{"formula": "α-cristobalite SiO2(101) with 4.9 Q3 silanols (single Si-OH) per nm²", "case": "reaction O-SiMe2(NMe2)* + H → O-SiMe2(NMeCH2)* + H2 (hydrogen abstraction by a radical; following O-H* + SiMe2(NMe2)2 → O-SiMe2(NMe2)* + HNMe2; the grafted Si is bonded to one O of the surface), in-plane supercell area 1.63 nm²", "xc": "transition-state theory on RPBE//r²SCAN+rVV10", "remark": "not checked against measurements", "log10 of the rate of crossing the barrier in s⁻¹ (from the gas at 1 Torr, per free site, 100 °C)": 5.4, "log10 of the rate of crossing the barrier in s⁻¹ (from the gas at 1 Torr, per free site, 200 °C)": 5.4, "log10 of the rate of crossing the barrier in s⁻¹ (from the gas at 1 Torr, per free site, 300 °C)": 5.4, "log10 of the rate of crossing the barrier in s⁻¹ (from the gas at 1 Torr, per free site, 400 °C)": 5.4}
{"formula": "Si(100)-(2×1)-H with singly H-terminated dimer atoms", "case": "reaction Si-H* + Si(nPr)Cl3 → Si-Si(nPr)Cl2* + HCl (ligand exchange on a hydrogen-ended surface), in-plane supercell area 1.18 nm²", "xc": "transition-state theory on r²SCAN+rVV10", "remark": "not checked against measurements; another reaction may be faster", "log10 of the rate of crossing the barrier in s⁻¹ (from the gas at 1 Torr, per free site, 100 °C)": -20.3, "log10 of the rate of crossing the barrier in s⁻¹ (from the gas at 1 Torr, per free site, 200 °C)": -16.0, "log10 of the rate of crossing the barrier in s⁻¹ (from the gas at 1 Torr, per free site, 300 °C)": -13.1, "log10 of the rate of crossing the barrier in s⁻¹ (from the gas at 1 Torr, per free site, 400 °C)": -11.1, "log10 of the rate constant of crossing the barrier in s⁻¹ (from the adsorbed state, 100 °C)": -11.8, "log10 of the rate constant of crossing the barrier in s⁻¹ (from the adsorbed state, 200 °C)": -6.7}
{"formula": "(2×1)-reconstructed Si0.5Ge0.5(100) surface with each dimer atom terminated by one chlorine atom", "case": "etch step (*Ge)(*Si)(*SiCl)GeCl + HCl(g) → (*Ge)(*Si)GeCl2 + *SiHCl (HCl breaking the Ge-Si dimer bond), at the Ge that starts bonded to Cl at 2.16, Si at 2.41, Si at 2.47 and Ge at 2.44 Å, whose 2.47 Å bond breaks, 1.22 nm² cell", "xc": "transition-state theory on RPBE//r²SCAN+rVV10", "remark": "r2SCAN+rVV10 missed its lab check on barriers; a lower path may exist; one random arrangement of the alloy", "log10 of the rate of crossing the barrier in s⁻¹ (from the gas at 1 Torr, per free site, 25 °C)": -35.5, "log10 of the rate of crossing the barrier in s⁻¹ (from the gas at 1 Torr, per free site, 250 °C)": -18.9, "log10 of the rate of crossing the barrier in s⁻¹ (from the gas at 1 Torr, per free site, 600 °C)": -10.0}
{"formula": "H-covered Ge(110)", "case": "reaction AsH3(g) + H* → AsH2* + H2(g) (exchange with a surface group; the two bonds swap partners) at a surface Ge atom, 1.36 nm² cell", "xc": "transition-state theory on r²SCAN+rVV10", "remark": "not checked against measurements", "log10 of the rate of crossing the barrier in s⁻¹ (from the gas at 1 Torr, per free site, 300 °C)": -12.4, "log10 of the rate of crossing the barrier in s⁻¹ (from the gas at 1 Torr, per free site, 400 °C)": -10.1, "log10 of the rate of crossing the barrier in s⁻¹ (from the gas at 1 Torr, per free site, 500 °C)": -8.3}
{"formula": "β-Si3N4(0001) with 6.0 NH2 and 6.0 NH per nm²", "case": "etch step (*N)SnF3 + H2O(g) → *NH + SnF3(OH)(g) (H2O breaking the last Sn-N back bond; once the site has reacted with 2 HF; Sn in place of the reacting Si atom; the site also has a dative bond to *NH; the site also has a dative bond to *NH2), 1.50 nm² cell", "xc": "transition-state theory on r²SCAN+rVV10", "remark": "this method missed its lab check on barriers; the products lie above the transition state", "log10 of the rate of crossing the barrier in s⁻¹ (from the gas at 1 Torr, per free site, 25 °C)": -10.6, "log10 of the rate of crossing the barrier in s⁻¹ (from the gas at 1 Torr, per free site, 250 °C)": -5.2, "log10 of the rate of crossing the barrier in s⁻¹ (from the gas at 1 Torr, per free site, 600 °C)": -2.2, "log10 of the rate constant of crossing the barrier in s⁻¹ (from the adsorbed state, 25 °C)": -8.9, "log10 of the rate constant of crossing the barrier in s⁻¹ (from the adsorbed state, 250 °C)": 0.1, "log10 of the rate constant of crossing the barrier in s⁻¹ (from the adsorbed state, 600 °C)": 4.9}